Simulation summary

orthorhombic CuRuP [No. 31] by HSE06 => calculated band gap 0.00 eV
C8H10K2N2Zn [C2/c] by r2SCAN+rVV10 => calculated band gap 5.11 eV
BaHo2NiO5 [Immm] by HSE06 (remark: 4f levels left out) => calculated band gap 3.65 eV
orthorhombic RhCeSe3 [No. 62] by HSE06 => calculated band gap 0.74 eV
orthorhombic Mn2BiSe4 [No. 63] by r2SCAN => calculated band gap 0.00 eV
CePd2Si [Pnma] by HSE06 => calculated band gap 0.00 eV
monoclinic CrCeP2N6 [No. 15] by r2SCAN => calculated band gap 0.00 eV
monoclinic C12H8Br2O2S [No. 15] by HSE06 => calculated band gap 4.32 eV
monoclinic CrKP2Se2S5 [No. 5] by HSE06 => calculated band gap 2.75 eV
orthorhombic PtK2P2 [No. 63] by HSE06 => calculated band gap 1.18 eV
cubic Cu3AgNa4F12 [No. 204] by r2SCAN+U => calculated band gap 0.00 eV
tetragonal CuTi2Sb3 [No. 115] by HSE06 => calculated band gap 0.00 eV
monoclinic HfThN2Se [No. 11] by HSE06 => calculated band gap 3.11 eV
Sc2Pd3Sn2 [R3m] by r2SCAN => calculated band gap 0.00 eV
NaAg2CrBr6 [R3] by HSE06 => calculated band gap 2.29 eV
triclinic CuSeF6 [No. 2] by r2SCAN => calculated band gap 0.37 eV
monoclinic C9H6BrNO2 [No. 14] by HSE06 => calculated band gap 3.87 eV
monoclinic Ni2BaSb2 [No. 12] by HSE06 => calculated band gap 0.00 eV
monoclinic Ta3K2Cl9 [No. 12] by HSE06 => calculated band gap 1.88 eV
orthorhombic V2Ta2GaSe8 [No. 44] by HSE06 => calculated band gap 0.85 eV
tetragonal SnRu3Ti2 [No. 123] by HSE06 => calculated band gap 0.00 eV
orthorhombic W14NbZr [No. 65] by r2SCAN => calculated band gap 0.00 eV
triclinic MnCuTe3 [No. 2] by r2SCAN => calculated band gap 0.00 eV
monoclinic V2ScNaO7 [No. 5] by r2SCAN => calculated band gap 3.54 eV